First-principles data

According to CCSD(T)//ωB97X-D3(BJ), the gas-phase ion-pair dissociation e⁻ + RuClBr → RuCl⁺ + Br⁻ + e⁻ (remark: not checked against measurements) has a thermochemical threshold energy at 0 K of 8.35 eV.
According to ωB97X-D3(BJ), gaseous AlH2(tBu)⁻ (doublet, anion of: (tert-butyl)dihydridoaluminium) has a zero-point energy of 3.599 eV.
At the harmonic transition-state theory on rev-vdW-DF2 level, the reaction C2* → 2 C* on Si/Ti-terminated C54-TiSi2(131) (axes a < b < c) (remark: this method missed its lab check on barriers; the surface itself rearranges; the saddle has no imaginary mode on a rigid slab; a much lower path may exist) shows a log10 of the backward rate constant in s⁻¹ (300 °C, per site at unit coverages) of 4.3.
At the PBEsol ΔSCF on r2SCAN+rVV10 geometries level, an N atom (in C2H6N; bonded to 2 C, and to Al of the surface) of the adsorbed product of the step Hf(NMe2)4 → Hf(NMe2)3* + NMe2* on AlN(10-10) (clean surface) (coverage 1.08 per nm²) (remark: its lab check passed, but had no case like this; the product may have lower forms) shows a core-level N 1s binding energy (from the vacuum level of the adsorbate-free surface, calibrated to one measured line) of 402.91 eV and a core-level N 1s binding-energy shift (relative to the substrate's own line) of 1.56 eV.
According to LAK on r2SCAN geometries, a Ga atom (neighbours O at 1.83, 1.89, 1.89 and 2.06 Å; nearest metal In at 2.96 Å; 1.69 Å from the defect) at an O vacancy (charge +1; the missing O was bonded to 3 In and 1 Ga; nearest metals Ga at 1.7 Å, In at 1.9 Å, In at 2.4 Å, In at 3.2 Å and Ga at 3.4 Å) in amorphous oxide of In and Ga in the atomic ratio 3:1 (remark: not checked against measurements; a learned potential made the glass; it may ionize in a larger cell; the isotropic part lacks core polarization; this form is never the stable one in HSE06) has an isotropic ⁶⁹Ga hyperfine coupling of 826 MHz, a principal ⁶⁹Ga hyperfine value (smallest in size) of 788 MHz, a principal ⁶⁹Ga hyperfine value (middle in size) of 790 MHz and a principal ⁶⁹Ga hyperfine value (largest in size) of 898 MHz.
According to r2SCAN+rVV10, a Pca2_1 HfO2 (011) slab in vacuum (10 cation layers) (polar axis c, bare) (remark: not checked against measurements; it may have no barrier to the lower form; only metastable) has a polar displacement in the film's middle as a share of the bulk's (along the bulk's direction) of 65 %, a polar displacement of the cations relative to the anions in the film's middle (in-plane magnitude) of 0.195 Å and a polar displacement of the cations relative to the anions in the film's middle (toward the positive face) of 0.070 Å.
According to transition-state theory on HSE06-D3(BJ)//r2SCAN+rVV10, the reaction N-H* + CoCp(CO)2 → N-Co(CO)2* + CpH (CoCp(CO)2 = dicarbonyl(cyclopentadienyl)cobalt) on a-Si3N4 with an areal density of 4.3 per nm² for NH2 and 4.3 per nm² for NH (1.16 nm² cell, gas at 10 Pa) (remark: r2SCAN+rVV10 missed its lab check on sticking probabilities; its edge-sharing tetrahedra may be unusually reactive; one patch of a glass that a learned potential made; the slab has a lower form; with estimated vibrations) has a log10 of the rate constant of the reaction from the adsorbed state in s⁻¹ (250 °C) of -5.1.
At the LAK on r2SCAN geometries level, an O atom (bonded to 3 Ga; 3.14 Å from the defect) at an O vacancy (charge +2; the missing O was bonded to 2 Ga and 1 Zn; nearest metals Zn at 2.7 Å, Ga at 2.7 Å, Ga at 3.1 Å, Zn at 3.7 Å and Ga at 3.8 Å) in amorphous oxide of Ga and Zn in the atomic ratio 1:1 (remark: such values missed their lab check; a learned potential made the glass) shows a quadrupole coupling C_Q of ¹⁷O of 3.43 MHz.
At the harmonic transition-state theory on RPBE//rev-vdW-DF2 level, the reaction H2* → 2 H* on Si-terminated tetragonal MoSi2(112) precovered with 3.2 CH per nm² (1.24 nm² cell) (remark: the surface itself rearranges) shows a log10 of the forward rate constant in s⁻¹ (200 °C) of 4.0, a log10 of the forward rate constant in s⁻¹ (300 °C) of 5.1, a log10 of the forward rate constant in s⁻¹ (400 °C) of 5.8, a log10 of the backward rate constant in s⁻¹ (300 °C, per site at unit coverages) of -3.0 and a log10 of the reaction probability per collision from the gas (300 °C, if the layer doesn't block it) of -7.7.
According to transition-state theory on ωB97M-V//r2SCAN+rVV10, tricarbonyl(trimethylenemethane)ruthenium adsorbed on a full inhibitor layer of 3-hexyne (bound by hexyne + H* → C6H11*; 3.0 per nm²) on hydroxylated m-ZrO2(-111) with 4.5 × 10¹⁴ bridging OH/cm² (1.33 nm² cell) (remark: not checked against measurements; with estimated vibrations) has a log10 of the rate constant of molecular desorption in s⁻¹ (150 °C) of 12.7.
According to rev-vdW-DF2, the reaction Mo((CH3)3CN)2(N(CH3)2)2* + O* → Mo((CH3)3CN)2(CH3NCH2)(N(CH3)2)* + OH* on Mo(111) has a C-H distance in the transition state (breaking bond) of 1.43 Å, a H-O distance in the transition state (forming bond) of 1.28 Å, a magnitude of the transition state's imaginary frequency (rigid slab) of 1385 cm-1, a net Bader charge on the adsorbate in the transition state of -2.89 e and a zero-point correction to the forward barrier of -0.11 eV.
According to DD-RSH-CAM, Cl on O's site in YAG (Y3Al5O12) (Ia-3d) (remark: a lower state may be missing; the carriers may be the host's own; a charge may not be stable; a further charge may be stable; this method missed its lab check) has a lowest stable charge of -1 e.
According to LC-ωPBE-D3(BJ)/SMD//B3LYP-D4, HF2⁻ attack on a Si(OH)F2-OSiH3 cluster representing SiO2 with Si–O bond rupture in aqueous medium (6 further explicit waters, etchant at 1 mol/L, associative path) (remark: this method missed its lab check) has a Gibbs energy barrier at 25 °C (largest rise from the reactants or any minimum reached first, even off the path) of 34.6 kJ/mol and a log10 of the Eyring rate per bond in s⁻¹ (25 °C, 1 mol/L of etchant) of 6.7.
According to LAK on r2SCAN geometries, an O atom (bonded to 4 Zn; 3.94 Å from the defect) at an O vacancy (charge 0; the missing O was bonded to 1 In and 3 Zn; nearest metals In at 1.5 Å, Zn at 1.7 Å, Zn at 2.4 Å, Zn at 2.4 Å and In at 3.4 Å) in amorphous In-Zn oxide (In:Zn = 1:1) (remark: such values missed their lab check; a learned potential made the glass) has a quadrupole coupling C_Q of ¹⁷O of 2.07 MHz.
According to r2SCAN with semicore states, an In atom (bonded to 6 O at 2.11 to 2.40 Å) in non-crystalline In–Ga–Zn oxide with [In]:[Ga]:[Zn] = 4:1:1 (defect-free, quenched sample 3) (remark: such values missed their lab check, which had only other elements; a learned potential made the glass) has a quadrupole coupling C_Q of ¹¹⁵In of 93 MHz.
At the DD-r2SCAN level, Na on In's site in bixbyite In2O3 (Ia-3) (in its lowest form at each charge) (remark: not checked against measurements) shows a relaxation volume (charge -2, Fermi level at the valence band top) of 5.4 Å³, a relaxation volume (charge -2, Fermi level at the conduction band bottom) of -6.0 Å³, a slope of the formation energy with tensile biaxial strain in the (001) plane (charge -2, Fermi level at the valence band top) of -62 meV/%, a slope of the formation energy with tensile strain under uniaxial stress along [110] (charge -2, Fermi level at the valence band top, minimum over orientations) of -29 meV/% and a slope of the formation energy with tensile strain under uniaxial stress along [110] (charge -2, Fermi level at the valence band top, maximum over orientations) of -13 meV/%.